According to DFT-PBE, intermetallic Fe₃Co₃NiPd₂ (P31m, No. 157) has an average DOS within approximately ±0.4 eV of the Fermi level of 1.174 states/eV per atom, a spin polarisation near the Fermi level of -60.43 % and a maximum local spin moment of 2.624 μB.
According to DFT (LDA), the (112̄0) surface plane of strontium platinum arsenide SrPtAs (P6₃/mmc, No. 194) (6.4 Å thin film) has an average DOS within approximately ±0.4 eV of the Fermi level of 0.884 states/eV per atom.
According to DFT-PBEsol, intermetallic LiZn₃ (P6₃/mmc, No. 194) (remark: doubtful) has an average DOS within approximately ±0.4 eV of the Fermi level of 0.217 states/eV per atom.
At the DFT-PBEsol level, intermetallic GaAl (R3̄m, No. 166) (remark: doubtful) shows an average DOS within approximately ±0.4 eV of the Fermi level of 0.370 states/eV per atom.
According to DFT-PBEsol, a neutral gold monovacancy (site 3 of 3) in intermetallic Au₅CuSn₆ (R3̄, No. 148) (24-site supercell) has an average DOS within approximately ±0.4 eV of the Fermi level of 0.363 states/eV per atom.
According to PBE+D3(BJ), substitutional bromine on the selenium site in TiMoSe₂Te₂ (P6̄m2, No. 187) (1 in every 8, with -0.8% equibiaxial strain parallel to (0001) in the ordered crystal's frame) (remark: doubtful) has an average DOS within approximately ±0.4 eV of the Fermi level of 0.691 states/eV per atom.
At the DFT-PBEsol level, a neutral iron monovacancy (next to 4 Fe and 4 Ni) in D03 Fe₃Ni (32-site supercell) shows an average DOS within approximately ±0.4 eV of the Fermi level of 1.064 states/eV per atom, a spin polarisation near the Fermi level of -44.36 %, a total spin moment per cell of 65.31 μB and a maximum local spin moment of 2.668 μB.
At the DFT-r2SCAN level, Sc2CO (R-3m) shows an average DOS within approximately ±0.4 eV of the Fermi level of 0.073 states/eV per atom.
According to DFT-PBEsol, neutral aluminum on the cadmium site in intermetallic Al₂Cd (I4/mmm, No. 139) (27-site supercell) has an average DOS within approximately ±0.4 eV of the Fermi level of 0.393 states/eV per atom.
At the DFT (LDA) level, Ga substituting for Al (next to 3 Al and 8 Cu) in eta2-AlCu (C2/m) (20% Ga) shows an average DOS within approximately ±0.4 eV of the Fermi level of 0.207 states/eV per atom.
At the DFT (LDA) level, Bi substituting for Te in HfSTe (P3m1) (1 in 9) shows an average DOS within approximately ±0.4 eV of the Fermi level of 0.301 states/eV per atom.
At the DFT (LDA) level, Cl substituting for O (next to 1 Nb and 1 Ti) in Ba2TiNbO6 (P4/mmm) (16.7% Cl) shows an average DOS within approximately ±0.4 eV of the Fermi level of 0.339 states/eV per atom.
At the DFT-r2SCAN level, neutral tellurium on the silver site in silver indium ditelluride (R3̄m, No. 166) (28-site supercell) shows an average DOS within approximately ±0.4 eV of the Fermi level of 0.366 states/eV per atom.
At the SCAN level, substitutional potassium on the strontium site in strontium titanium niobium oxide Sr₂TiNbO₆ (I4/m, No. 87) (1 of 6 replaced) shows an average DOS within approximately ±0.4 eV of the Fermi level of 0.188 states/eV per atom.
At the optB88-vdW level, substitutional arsenic on the sulfur site in a sheet of PtSSe (25% As-doped) shows an average DOS within approximately ±0.4 eV of the Fermi level of 0.428 states/eV per atom.
According to PBE+rVV10L, the cobalt iridium silicide CoIr₃Si₄ (Pm, No. 6) has an average DOS within approximately ±0.4 eV of the Fermi level of 0.384 states/eV per atom and a mixing energy relative to IrSi and CoSi in the Pnma structure of 7.077 meV per atom.